When tetragonal NpAu₂Ge₂ (space group I4/mmm) is calculated with MACE-MPA-0 (machine-learned potential) (remark: not the ground state; without LO-TO splitting), the top zone-centre optical mode is 261 cm⁻¹.
When tetragonal PdPtCu₄Zn₆ (space group I4/mmm) is calculated with PET-OMat-S (machine-learned potential) (remark: without LO-TO splitting), the top zone-centre optical mode is 210 cm⁻¹.